{"formula": "amorphous SiO2 with 4.1 OH/nm²", "case": "reaction C5H15N2Si* + H* → CH4 + C4H12N2Si* at a full inhibitor layer of tris(dimethylamino)(methyl)silane (bound by SiMe(NMe2)3 + H* → SiC5H15N2* + C2H7N; 1.4 per nm²), 1.45 nm² supercell", "xc": "r²SCAN+rVV10", "remark": "one patch of a glass that a learned potential made; the saddle may be that of another motion; the slab has a lower form", "dTS(H–C) of the bond formed in the reaction [Å]": 1.11, "dTS(Si–C) of the bond cleaved in the reaction [Å]": 2.98, "dTS(O–H) of the bond cleaved in the reaction [Å]": 2.09, "lower limit of the transition-state imaginary frequency [1/cm]": 55, "zero-point correction to the energy barrier (ΔZPE‡) [eV]": -0.03}
{"formula": "P_i in amorphous WN", "case": "largest interstitial voids as initial sites, relaxed, arithmetic mean over sites", "xc": "PBEsol on r²SCAN geometries", "remark": "not checked against measurements; a learned potential made the glass; the glass settled further at some sites", "solution energy referenced to bulk P [eV]": 0.34}
{"formula": "monoclinic P21/c phase of HfO2 with 3.12% uncompensated vacancies on the O sublattice", "case": "in-plane lattice fixed to that of the (111)-oriented polar phase under 0% biaxial strain, own lowest-energy orientation, Hf32O62 supercell", "xc": "r²SCAN+rVV10", "remark": "the monoclinic phase is strongly distorted", "cell volume per cation [Å³]": 34.78, "mean in-plane stress (tensile positive) [GPa]": 3.2}
{"formula": "elementary step cyclo[C(CH2CH3)(SiI)CHCHCHCH]_ads → cyclo[C(CH2CH3)(Si)CHCHCHCH]_ads + I_ads at the Si-terminated CoSi2(111) surface", "xc": "r²SCAN+rVV10//rev-vdW-DF2", "remark": "not checked against measurements", "energy of reaction with all species adsorbed separately [eV]": -0.52}
{"formula": "low-density a-InGaZnO4 model with ρ = 5.24 g·cm⁻³", "case": "O atom (neighbours Zn at 1.88 Å (which has 3 O), Zn at 1.89 Å (4 O), Zn at 2.08 Å (4 O), In at 2.17 Å (5 O)), defect-free, melt-quenched sample 1, broadened by 1 eV, energy scale aligned to the experimental peak of ZnO", "xc": "LAK with a full core hole on r²SCAN geometries", "remark": "such values missed their lab check; a learned potential made the glass", "O K-edge absorption onset at a cross section of 0.25 Mb [eV]": 532.26, "center of mass of the O K-edge XAS spectrum between 528 and 548 eV [eV]": 538.49, "photon energy of the 1st of 2 absorption maxima at the oxygen K edge [eV]": 534.0, "O K-edge XAS peak position (peak 2 of 2) [eV]": 535.9}
{"formula": "Ge-doped GaAs (F-43m, 3.4×10²⁰ cm⁻³, 1.56% of As sites substituted)", "case": "neutral dopants in a periodic supercell, undoped r2SCAN lattice parameters, without SOC", "xc": "LAK on r²SCAN geometries", "remark": "not checked against measurements", "doping-induced valence band edge shift (aligned at the host cores) [eV]": 0.087, "valence-band-edge spectral weight after doping [%]": 91, "VBM weight on Ge [%]": 5.1, "doping-induced conduction band edge shift (aligned at the host cores) [eV]": 0.033, "CBM spectral weight [%]": 98, "atom-projected weight of Ge at the conduction band edge EC [%]": 0.4}
{"formula": "AlN", "case": "point defect O_{i}, lowest-energy configuration for each charge state", "xc": "DD-r²SCAN", "remark": "not checked against measurements", "relaxation volume in charge state 0 [Å³]": 9.2, "slope of the defect formation energy versus biaxial strain in the (001) plane (tensile positive) for charge state 0 [meV/%]": -103, "rate of change of the formation energy with uniaxial-stress tensile strain along [100], q = 0, lowest value over orientations [meV/%]": -54, "maximum ∂E_form/∂ε over orientations, uniaxial tension along [100] with lateral relaxation, charge state 0 [meV/%]": -3}
{"formula": "non-crystalline In-Ga oxide of metal composition In:Ga = 1:2", "case": "O atom (bonded to 1 In and 2 Ga; 3.17 Å from the defect) at an O vacancy (charge 0; the missing O was bonded to 1 In and 2 Ga; nearest metals Ga at 1.6 Å, Ga at 1.7 Å, In at 2.2 Å, In at 3.3 Å and Ga at 3.5 Å)", "xc": "HSE06 on r²SCAN geometries", "remark": "such values missed their lab check; a learned potential made the glass", "¹⁷O quadrupole coupling C_Q (eQV_zz/h) [MHz]": 6.18}
{"formula": "clean (001) surface of monoclinic HfO2", "case": "ordered monolayer of the phosphonic acid C10H6F17O3P (R-PO(OH)2 → RPO3H* + H*, R = 1H,1H,2H,2H-perfluorodecyl, H* on a surface anion)", "xc": "optB88-vdW on rev-vdW-DF2 geometries", "remark": "not checked against measurements; a small difference, which magnifies errors; at one density or more, protons moved, so the layer isn't quite the equation's product; at one density or more, includes a rearrangement of the surface; at one density or more, the reference surface relaxed to a lower form", "energy change per molecule added on taking the packing density from 1.90 to 2.53 per nm² (negative if energy is released) [eV]": -4.0}
{"formula": "dissociation of adsorbed PF2 into adsorbed PF and adsorbed F on the Ru/Si-terminated (110) surface of CsCl-type RuSi", "xc": "RPBE//rev-vdW-DF2", "remark": "not checked against measurements", "energy of reaction with all species adsorbed separately [eV]": 0.20}
{"formula": "hydroxylated α-Al2O3(0001) (15.3 bridging OH/nm²)", "case": "band of the O-H stretch of OH bonded to two Al (one mode per cell) at the reacting site before the step O-H* + O-MoF5* → (O)2MoF4* + HF (earlier: MoF6 binds at O-H and loses F as HF), cell area 1.4 nm²", "xc": "DFT-PBEsol", "remark": "not checked against measurements; rough, from few k-points", "in-plane IR intensity per cell (x + y) [km/mol]": 2.5}
{"formula": "solid Bi(Me)3", "case": "molecular crystal, space group P-1, Z = 2 in the primitive cell", "xc": "PBE0-D4//rev-vdW-DF2", "remark": "the same calculation in rev-vdW-DF2 missed its lab check on differences between like compounds", "vibrationless sublimation energy Δ_subE at 0 K [kJ/mol]": 51.8, "enthalpy change on sublimation at 298 K [kJ/mol]": 47.5, "D4 dispersion correction to the static sublimation energy [kJ/mol]": 57.1}
{"formula": "regular aluminum-oxygen bond near the interface of amorphous Al2O3 on amorphous InGaZn4O7", "case": "2.9 Å into the amorphous Al2O3 from interface 1, total charge 0, reaction: Al-O + H2O → Al-OH + H-O", "xc": "DFT-r2SCAN", "remark": "one path at one site in one model; the bonds that change differ from those named; more than one step, with one saddle converged; not checked against measurements", "transition-state energy relative to the isolated neutral site and gas-phase H2O [eV]": 1.47}
{"formula": "F adatom on a freestanding 2H-MoS2 monolayer", "xc": "rev-vdW-DF2", "remark": "not checked against measurements", "binding energy of the free neutral atom to the sheet (positive if bound) [eV]": 1.73}
{"formula": "gas-phase dissociative ionization e⁻ + ZnCp2 → ZnCp + Cp⁺ + 2 e⁻", "xc": "r²SCAN-D4//ωB97X-D3(BJ)", "remark": "not checked against measurements", "thermodynamic threshold energy at 0 K [eV]": 10.58}
{"formula": "MeNH2 adsorbed on bare Mo(110)", "case": "molecular adsorption, coverage 0.89 nm⁻²", "xc": "RPA@PBEsol//r²SCAN+rVV10", "remark": "not checked against measurements", "E_slab+ads − E_slab − E_ads,free [eV]": -1.20}
{"formula": "a-Si3N4 with 4.3 NH2/nm² and 4.3 NH/nm²", "case": "etch step (*N)2SiF2 + HCl(g) → (*N)SiClF2 + *NH (HCl breaking the Si-N back bond; once the site has reacted with 1 HF; the site also has a dative bond to *NH), at the Si that starts bonded to F at 1.64, F at 1.68, N at 1.86, N at 1.96 and N at 1.97 Å, whose 1.86 Å bond breaks, 1.16 nm² cell", "xc": "r²SCAN+rVV10", "remark": "one patch of a glass that a learned potential made; one site of one small amorphous model; the saddle covers only a later part of the step; the surface is metastable, as it has a lower form", "Si-Cl distance at the transition state (a bond that the reaction forms) [Å]": 2.73, "N-H distance at the transition state (a bond that the reaction forms) [Å]": 1.56, "scissile Cl–H bond length in the transition structure [Å]": 1.53, "scissile Si–N bond length in the transition structure [Å]": 2.09, "TS imaginary frequency (lower bound) [1/cm]": 968}
{"formula": "Ti segregated at the Σ7 (321)[-111] symmetric tilt grain boundary in fcc Rh", "case": "solute coverage of one atom per 0.81 nm²", "xc": "RPBE", "remark": "the same calculation in r2SCAN missed its lab check", "solute binding energy at the most stable site relative to a substitutional site in bulk Rh, negative if bound [eV]": -0.03}
{"formula": "a parallel bilayer of H-MoTe2 sliding from AbA BcB to AbA CaC stacking", "case": "under a vertical pressure of 8 GPa, sites lettered from the bottom, anions in capitals", "xc": "HSE06-D3(BJ) on r²SCAN+rVV10 geometries", "remark": "not checked against measurements", "change in the electrostatic potential rise from the vacuum below to the vacuum above [mV]": 281.0, "2D ferroelectric polarization (half the magnitude of the out-of-plane dipole change per area on switching) [pC/m]": 1.244}
{"formula": "Ru", "sg": "P6_3/mmc", "case": "N bound to a monovacancy, vacancies in thermal equilibrium, N2 partial pressure of 1 bar, neglecting compound formation", "xc": "RPBE on rescaled r²SCAN geometries", "remark": "not checked against measurements", "log₁₀ solubility of N (N/host atomic ratio) at 100 °C": -52.3, "log₁₀ solubility of N (N/host atomic ratio) at 400 °C": -30.8, "log₁₀ solubility of N (N/host atomic ratio) at 800 °C": -20.8}
{"formula": "gaseous SnCl2(NCMe)⁺", "case": "doublet, cation of: (acetonitrile)dichlorotin", "xc": "ωB97X-D3(BJ)", "vibrational zero-point energy [eV]": 1.346}
{"formula": "Cl occupying the oxygen site in amorphous 2:2:1 In-Ga-Zn oxide", "case": "oxygen site, original nearest neighbors: Ga 1.86 Å, In 2.09 Å, In 2.23 Å", "xc": "DD-PBE0", "remark": "a learned potential made the glass; not checked against measurements; one site in one model; the ion has left its site, so it's more like an interstitial near a neutral vacancy", "transition level (+1/−1) below Ec [eV]": -0.11}
{"formula": "gaseous W(PF3)3", "case": "name: tris(trifluorophosphine)tungsten", "xc": "ωB97M-V without VV10//ωB97X-D3(BJ)", "permanent dipole moment [D]": 6.15}
{"formula": "metathesis reaction SiH(CH3)3 + SiH2Cl2 → SiHCl(CH3)2 + SiH2ClCH3 in the gas phase", "xc": "ωB97X-D3(BJ)", "S(TS) − S(separated reactants) at 298 K and 1 bar on the singlet spin surface [J/(mol K)]": -179.8, "ZPE correction to the singlet barrier height measured from the isolated reactants [kJ/mol]": 7.1}
{"formula": "w-Al0.75Sc0.25N:Y with Y at 8.33% of cation sites", "case": "(0001) thin film under 0% biaxial strain, one quasirandom Al32Sc12Y4N48 supercell", "xc": "r²SCAN+rVV10", "crystal density [g/cm^3]": 3.579, "effective polar phonon frequency normal to the c axis [1/cm]": 593, "effective polar phonon frequency (∥ c) [1/cm]": 476}
{"formula": "atomic nitrogen on hydrogen-terminated silicon (100) (2×1) with one hydrogen per dimer atom", "case": "adsorbate density 0.85 nm^-2", "xc": "r²SCAN+rVV10", "remark": "the gap nearly closes, so it's sensitive to the cell and method; a bond of the surface opens", "shortest N_ads–Si_surf bond distance [Å]": 1.68}
{"formula": "Si3Ge (P-4m2) with Ga on 3.12% of the Ge sites (3.8×10²⁰ cm⁻³)", "case": "ordered alloy, periodic array of neutral dopants, at the undoped r2SCAN lattice, no spin-orbit coupling", "xc": "LAK on r²SCAN geometries", "remark": "not checked against measurements", "M_rms·V_cell for dopant scattering of holes (q = 0.49 Å⁻¹, states 0.25 eV from Ev) [eV Å³]": 28}
{"formula": "amorphous In-Ga-Zn-O (In:Ga:Zn = 1:4:1)", "case": "Ga atom (bonded to 6 O; to 5 O without the defect; 3.53 Å from the defect) at interstitial H (charge -1; as a hydroxyl; nearest metals Ga at 2.4 Å, Ga at 2.4 Å, Ga at 2.4 Å, Ga at 2.5 Å and Ga at 2.8 Å)", "xc": "LAK on r²SCAN geometries", "remark": "such values missed their lab check; a learned potential made the glass; it may ionize in a larger cell; metals trap two of the electrons, and in HSE06 such forms are almost never as stable as charge +1", "⁷¹Ga QCC (C_Q) [MHz]": -14.9}
{"formula": "gas-phase reaction e + IrHF → IrH + F⁺ + 2e", "xc": "PBE0-D3(BJ)//ωB97X-D3(BJ)", "remark": "not checked against measurements; a ground state's spin is unsure", "thermodynamic threshold energy at 0 K [eV]": 21.27}
{"formula": "homoepitaxial Cu adatom at a close-packed step of Cu(100), Ti solute atoms sitting in every other site of the step edge", "xc": "transition-state theory on RPBE with PBEsol's prefactor", "remark": "the same calculation in r2SCAN+rVV10 missed its lab check on barriers; the added element's arrangement is assumed; the prefactor is assumed, and may be tenfold off", "frequency per pathway of exchange descent at the step edge at 25 °C [s⁻¹]": 2.5e+08, "frequency per pathway of exchange descent at the step edge at 100 °C [s⁻¹]": 1.7e+09, "frequency per pathway of exchange descent at the step edge at 250 °C [s⁻¹]": 1.6e+10, "frequency per pathway of exchange descent at the step edge at 400 °C [s⁻¹]": 5.3e+10}
{"formula": "slab model of the orthorhombic Pca21 HfO2 (001) surface (free-standing, 6 cation layers)", "case": "polar axis c, 1×2 cell, with 2 × (OH⁻ added on the positive face and H⁺ added on the negative face), doped with 1 Zr for Hf per 52 Å² cell, dopants in the middle layers", "xc": "LDA on r²SCAN+rVV10 geometries", "remark": "not checked against measurements; sensitive to the arrangement of H; its sign can depend on which middle layer the dopants took", "ΔE_vac(doped) − ΔE_vac(undoped) with ΔE_vac taken as positive minus negative polar face [eV]": 0.01}
{"formula": "CuAu-ordered GaAlAs2", "sg": "P-4m2", "case": "Ru on Ga's site, an ordered alloy", "xc": "DFT-HSE06", "emission FWHM at 300 K for electron capture in charge state +1 [eV]": 0.24}